When the (001) surface of Al in Fm-3m (22.1 Å film) is calculated with EAM (force field), the surface energy σ is 1.00 J/m2. Experimentally, Al (Fm-3m) has a mean surface energy of 1.08 J/m² (at the melting point).

When the (0001) surface plane of CrSi2-type TaGe2 (film thickness 6.7 Å) is calculated with PBEsol, the DOS near EF (about ±0.2 eV) is 0.949 states/eV per atom.

When intermetallic FeCo2Ni3Pd2 in Pm is calculated with MACE-MPA-0 (machine-learned potential), the Hill shear modulus is 87.74 GPa, the isotropic Young's modulus in the Voigt–Reuss–Hill (VRH) scheme is 227.0 GPa, the maximum zone-centre phonon frequency ω_max of the modelled cell is 263.6 1/cm and the alloy formation enthalpy from the Pm parent compounds FeCo2Ni5 and FeCo2Pd5 is 53.96 meV per atom.

We ran SevenNet-l3i5 (machine-learned potential) on the (1 1 0) surface plane of thortveitite-type In2Ge2O7 (film thickness 16.0 Å) and found that its surface energy σ is 0.76 J/m2.